Simulation summary

Task: estimate the r2SCAN+rVV10 result for RbY3S4 (R-3m).
Answer: density 4.20 g/cm³, cohesive energy 5.51 eV/atom and states at Fermi level 0.322 per eV per atom

Q: What does DFT (r2SCAN) give for TiRh3In2 (Cmmm)?
A: The volume is 15.9 Å³ per atom.

Q: What does DFT-PBEsol give for Mo5N8 (Cmcm)?
A: The volume is 12.8 Å³ per atom.

Q: What does hybrid DFT (HSE06) give for NaSc6RuI12 (R3)?
A: The theoretical least direct gap is 1.19 eV.

Q: What does DFT (r2SCAN) give for La4MgRu9Rh6As48 (R-3)?
A: The density is 7.49 g/cm³, the cohesive energy is 4.17 eV/atom and the states at Fermi level is 0.265 per eV per atom.

Q: What does PBE0 give for CaLuHfO3N (Pnma)?
A: The volume is 13.0 Å³ per atom.

Task: estimate the hybrid DFT (HSE06) result for Mg3Al14O24 (P-3m1).
Answer: theoretical least direct gap 6.76 eV

Q: What does DFT (r2SCAN) give for stannite CuZn2InSe4?
A: The energy of formation is -0.70 eV per atom.

Q: What does DFT (r2SCAN) give for the Zr5Pt2In4(010) surface (Cmmm)?
A: The surface energy is 1.20 J/m².

Q: What does DFT (r2SCAN) give for Sr4HfIr2TaO12 (R-3)?
A: The energy of formation is -2.71 eV per atom.

Q: What does DFT (r2SCAN) give for La2Ni2Se (P63/mmc) (remark: the magnetic order is undecided)?
A: The net moment is 0.08 μB per atom.

Task: estimate the DFT (LDA) result for the Ga2Zr7N7(001) surface (P4/nmm).
Answer: surface energy 0.86 J/m²

Q: What does DFT (r2SCAN) give for the (001) surface of MnCo5Pt4 (C2)?
A: The work function is 5.05 eV.

Task: estimate the DFT (r2SCAN) result for the Ba3Pt7Ag8(11-21) surface (P-62m).
Answer: surface energy 1.13 J/m²

Task: estimate the DFT (r2SCAN) result for ThPt3 (P63/mmc).
Answer: energy of formation -1.14 eV per atom

Task: estimate the DFT (r2SCAN) result for BaMgAl (P4/nmm).
Answer: shear modulus 17 GPa and Young's modulus 41 GPa

Q: What does DFT (r2SCAN) give for Zr4Si5Se (Cmcm)?
A: The volume is 17.7 Å³ per atom.

Task: estimate the r2SCAN+rVV10 result for MgSc6In7Te14 (R-3).
Answer: bulk modulus 39 GPa

Task: estimate the DFT (r2SCAN) result for a neutral vacant Zn site in Zn2OH(OH) (Cmc21) (Zn-rich).
Answer: defect formation energy 1.12 eV

Task: estimate the DFT (r2SCAN) result for ordered CaSn0.5Ge0.5S2 (P31).
Answer: theoretical least direct gap 1.43 eV

Q: What does the study of a defect in DD-RSH-CAM (with r2SCAN+rVV10's lattice and size correction) give for interstitial H in GaAlGe5O13 (P-1)?
A: The formation energy of interstitial H⁺ at the valence-band top, from H2 gas, by DD-RSH-CAM is -3.50 eV.

Q: What does hybrid DFT (HSE06) give for RhBO3 (R-3c)?
A: The energy of formation is -1.74 eV per atom.

Q: What does r2SCAN+U+rVV10 give for copper(I) perrhenate (I41/a)?
A: The shear modulus is 17 GPa and the Young's modulus is 46 GPa.

Q: What does DFT (r2SCAN) give for NbIr3Zn2 (R-3m) (no spin)?
A: The shear modulus is 136 GPa and the Young's modulus is 339 GPa.